First-principles data

r2SCAN-D4//PBE0-D3(BJ) gives the gas-phase reaction ZrCl3(acac) → ZrCl3 + acac (acac: acetylacetonato) (remark: not checked against measurements) a bond dissociation enthalpy at 298 K of 493.9 kJ/mol. HSE06 predicts that Ti on Si's site in β-Si3N4 (P63/m) (charge -2, spin 1, about Cs symmetry, nucleus: Ti with 5 N at 1.96 to 2.67 Å, part of the defect and with the most spin) (remark: transition-metal guests' couplings missed their lab check; much of the isotropic part may be the PAW potential's error; the orbital term is left out, and may be large) has a principal ⁴⁷Ti hyperfine value (smallest in size) of 22.8 MHz, a principal ⁴⁷Ti hyperfine value (middle in size) of 29.6 MHz, a principal ⁴⁷Ti hyperfine value (largest in size) of 38.5 MHz and a core-polarization part of the isotropic ⁴⁷Ti hyperfine coupling of 42.2 MHz.